B2 OsTi (Pm-3m) (spin-orbit: if heavy) was studied in the bands' velocities (r2SCAN, with PBEsol's spin-orbit correction), where its r2SCAN plasma frequency equals 3.89 eV.

Within r2SCAN, BeTi3B5 (Cmcm) is found to have a r2SCAN plasma frequency of 4.69 eV, a r2SCAN resistivity of a square wire of width 8 nm at 300 K of 20.2 micro-ohm cm, a resistivity due to phonon scattering at 77 K, calculated with Ziman's formula of 0.25 micro-ohm cm, a Drude relaxation time at 300 K (r2SCAN) of 26.5 fs, a r2SCAN phonon-limited TCR at 300 K of 0.534 % per K and a r2SCAN electrical resistivity anisotropy ratio (max/min) of 1.48.

BiRhSm (Pnma) was studied in r2SCAN, where its r2SCAN plasma frequency equals 3.45 eV, its r2SCAN resistivity of a square wire of width 8 nm at 300 K equals 61.9 micro-ohm cm, its phonon-limited resistivity at 77 K from the Ziman formula (r2SCAN) equals 14.58 micro-ohm cm, its Drude relaxation time at 300 K (r2SCAN) equals 6.2 fs, its r2SCAN phonon-limited TCR at 300 K equals 0.341 % per K and its r2SCAN electrical resistivity anisotropy ratio (max/min) equals 1.77.

Within r2SCAN, Zr5HfC6 (C2/m) is found to have a r2SCAN plasma frequency of 3.29 eV, a r2SCAN resistivity of a square wire of width 8 nm at 300 K of 57.9 micro-ohm cm, a phonon-limited resistivity at 77 K from the Ziman formula (r2SCAN) of 0.95 micro-ohm cm, a Drude relaxation time at 300 K (r2SCAN) of 26.0 fs, a r2SCAN phonon-limited TCR at 300 K of 0.505 % per K and a ratio of the resistivity along the least conductive direction to that along the most conductive of 1.00.

Au4Ag3Pd5 (P-4m2) (spin-orbit: if heavy) was studied in the bands' velocities (r2SCAN, with PBEsol's spin-orbit correction), where its r2SCAN plasma frequency equals 4.17 eV.

Within r2SCAN, Sr4Li (I4/mmm) is found to have a r2SCAN plasma frequency of 2.80 eV, a r2SCAN resistivity of a square wire of width 8 nm at 300 K of 47.5 micro-ohm cm, a phonon-limited resistivity at 77 K from the Ziman formula (r2SCAN) of 4.90 micro-ohm cm, a Drude relaxation time at 300 K (r2SCAN) of 26.4 fs, a r2SCAN phonon-limited TCR at 300 K of 0.347 % per K and a r2SCAN electrical resistivity anisotropy ratio (max/min) of 1.39.

Ti4GeN2 (Cmcm) was studied in r2SCAN, where its r2SCAN plasma frequency equals 2.93 eV, its r2SCAN resistivity of a square wire of width 8 nm at 300 K equals 37.5 micro-ohm cm, its phonon-limited resistivity at 77 K from the Ziman formula (r2SCAN) equals 3.46 micro-ohm cm, its Drude relaxation time at 300 K (r2SCAN) equals 13.1 fs, its phonon-limited TCR at 300 K equals 0.431 % per K and its r2SCAN electrical resistivity anisotropy ratio (max/min) equals 2.95.

Mg2AgB3 (Cmcm) was studied in r2SCAN, where its r2SCAN plasma frequency equals 5.45 eV, its r2SCAN resistivity of a square wire of width 8 nm at 300 K equals 19.9 micro-ohm cm, its phonon-limited resistivity at 77 K from the Ziman formula (r2SCAN) equals 0.78 micro-ohm cm, its Drude relaxation time at 300 K (r2SCAN) equals 16.8 fs, its phonon-limited TCR at 300 K equals 0.512 % per K and its r2SCAN electrical resistivity anisotropy ratio (max/min) equals 2.11.